We ran PET-OMAD-S (machine-learned potential) on monoclinic TaTiSi4 (space group P2_1/m) (under biaxial strain of -1% in the (001) plane) and found that its strain energy per atom is 2.064 meV atom⁻¹ and its average of the two in-plane principal stresses (tension taken as positive) is -2.350 GPa.